Calculated properties

r2SCAN run on NdRe2Si2B (P4/mmm) finished: density = 10.21 g/cm³, energy above competing phases = 34 meV/atom, states at Fermi level = 0.47 per eV per atom
r2SCAN run on V3TcB4 (Pmm2) finished: density = 6.67 g/cm³, energy above competing phases = -3 meV/atom, cohesive energy = 6.43 eV/atom, states at Fermi level = 0.44 per eV per atom
r2SCAN run on YCaIO₆ (P3̄1c) finished: density = 4.63 g/cm³, energy above competing phases = 41 meV/atom, cohesive energy = 4.79 eV/atom
r2SCAN+rVV10 run on ZnIn2SnO6 (R3) finished: density = 7.09 g/cm³, energy above competing phases = 33 meV/atom, cohesive energy = 4.59 eV/atom
r2SCAN run on intermetallic LiPdSn₂ (R3m) finished: density = 6.84 g/cm³, energy above competing phases = 30 meV/atom, cohesive energy = 3.46 eV/atom, states at Fermi level = 0.28 per eV per atom
r2SCAN run on YPdAg (Cmcm) finished: density = 8.21 g/cm³, energy above competing phases = -3 meV/atom, cohesive energy = 4.34 eV/atom, states at Fermi level = 0.49 per eV per atom
r2SCAN run on YIr2P (I41/amd) finished: density = 12.14 g/cm³, energy above competing phases = -9 meV/atom, cohesive energy = 6.54 eV/atom, states at Fermi level = 0.43 per eV per atom
r2SCAN run on zinc nickel tantalum nitride (Zn₈NiTa₁₅N₃₂) (C2) finished: density = 9.43 g/cm³, energy above competing phases = 85 meV/atom, cohesive energy = 6.04 eV/atom, states at Fermi level = 0.20 per eV per atom
r2SCAN+rVV10 run on Ag₃AsTe₂S₂ (C2) finished: density = 5.99 g/cm³, energy above competing phases = 70 meV/atom, cohesive energy = 3.00 eV/atom
r2SCAN+rVV10 run on V3Si2O8 (Cmce) finished: density = 4.34 g/cm³, energy above competing phases = 9 meV/atom, cohesive energy = 6.44 eV/atom
r2SCAN+rVV10 run on Ti4SnO10 (P42/mnm) finished: density = 4.88 g/cm³, energy above competing phases = 25 meV/atom, cohesive energy = 6.51 eV/atom
r2SCAN run on intermetallic NbZn (Fd3̄m) finished: density = 8.33 g/cm³, energy above competing phases = 122 meV/atom, cohesive energy = 4.02 eV/atom, states at Fermi level = 0.40 per eV per atom
r2SCAN run on Cs2SiB4O9 (C2) finished: density = 3.51 g/cm³, energy above competing phases = -10 meV/atom, cohesive energy = 6.19 eV/atom
r2SCAN run on CsCl-type MgSc finished: density = 2.47 g/cm³, energy above competing phases = -3 meV/atom, cohesive energy = 2.91 eV/atom, states at Fermi level = 1.01 per eV per atom
r2SCAN run on potassium copper bromide (K₃Cu₂Br₆) (I4/mmm) finished: density = 3.66 g/cm³, energy above competing phases = 20 meV/atom, cohesive energy = 2.93 eV/atom, states at Fermi level = 0.17 per eV per atom
r2SCAN run on aluminum carbide (Al₃₂C) (P4̄3m), no spin finished: density = 2.77 g/cm³, cohesive energy = 3.65 eV/atom, states at Fermi level = 0.355 per eV per atom
r2SCAN run on barium ruthenium boride (BaRuB) (P4/nmm) finished: density = 5.36 g/cm³, energy above competing phases = -4 meV/atom, states at Fermi level = 0.55 per eV per atom
r2SCAN run on lanthanum platinum oxide (La₂PtO₄) (Cmce) finished: density = 8.35 g/cm³, energy above competing phases = 36 meV/atom, cohesive energy = 6.37 eV/atom
r2SCAN run on intermetallic YNi₄Pt (Cmmm) finished: density = 10.14 g/cm³, energy above competing phases = -20 meV/atom, cohesive energy = 5.21 eV/atom, states at Fermi level = 0.70 per eV per atom
r2SCAN run on Gd₈Nb₇O₃₂P (C2) finished: density = 6.72 g/cm³, energy above competing phases = 17 meV/atom, cohesive energy = 6.95 eV/atom
r2SCAN+rVV10 run on intermetallic Ti₇Bi (Cmmm), no spin finished: density = 6.32 g/cm³, cohesive energy = 4.62 eV/atom, states at Fermi level = 1.676 per eV per atom
r2SCAN run on NiAs-type PbNi finished: density = 11.83 g/cm³, energy above competing phases = 72 meV/atom, cohesive energy = 3.66 eV/atom, states at Fermi level = 0.52 per eV per atom
r2SCAN+U run on manganese tantalum oxide (Mn₄Ta₂O₉) (P3̄c1) finished: density = 6.84 g/cm³, energy above competing phases = -15 meV/atom; vs observed: density 6.81 g/cm³ (hexagonal, Mn4Nb2O9 type, X-ray density)
r2SCAN run on Ca48Ge7BO64 (Fm-3m) finished: density = 3.48 g/cm³, energy above competing phases = 129 meV/atom, cohesive energy = 5.53 eV/atom, states at Fermi level = 0.13 per eV per atom
r2SCAN run on intermetallic Ho₂Ni₃Ir (R3̄m) finished: density = 12.52 g/cm³, energy above competing phases = -11 meV/atom, states at Fermi level = 1.00 per eV per atom
r2SCAN run on platinum tin selenide (PtSnSe) (P2₁3) finished: density = 10.34 g/cm³, energy above competing phases = 7 meV/atom, cohesive energy = 4.46 eV/atom
r2SCAN run on iron germanide (Fe₇Ge₃) (C2/m) finished: density = 8.06 g/cm³, energy above competing phases = 61 meV/atom, cohesive energy = 4.44 eV/atom, states at Fermi level = 0.51 per eV per atom
r2SCAN+rVV10 run on AlB2-type HfB₂ (P6/mmm) finished: density = 11.27 g/cm³, energy above competing phases = -276 meV/atom, cohesive energy = 7.53 eV/atom, states at Fermi level = 0.09 per eV per atom; vs observed: density 11.21 g/cm³, cohesive energy 7.24 eV per atom (hexagonal, atomization energy from thermochemical data at 298 K)
PBEsol run on intermetallic InSn₂Bi (I4̄2d) finished: density = 6.32 g/cm³, energy above competing phases = 127 meV/atom, states at Fermi level = 0.15 per eV per atom
r2SCAN+rVV10 run on SiTe (Cmc2₁) finished: density = 4.50 g/cm³, energy above competing phases = 59 meV/atom, cohesive energy = 3.67 eV/atom
r2SCAN+rVV10 run on olivine Mg₂SiO₄, no spin finished: density = 3.28 g/cm³, cohesive energy = 5.95 eV/atom; vs observed: Mg2SiO4 (olivine, Pnma): density 3.22 g/cm³
r2SCAN run on InCu₂BS₄ (I4̄2m) finished: density = 4.59 g/cm³, energy above competing phases = 20 meV/atom, cohesive energy = 4.04 eV/atom